Computed values

1. HCOOH(a) → CHOH(a) + O(a) on Ru(0001) precovered with 0.6 p-cymene/nm², 1.59 nm² cell, cymene: p-cymene: r2SCAN+rVV10//rev-vdW-DF2 (remark: the same calculation in rev-vdW-DF2 missed its lab check on clean surfaces' barriers; the clean surface's cell may differ in width) ΔE_TS relative to the clean surface (gas-phase reference for both) -0.03 eV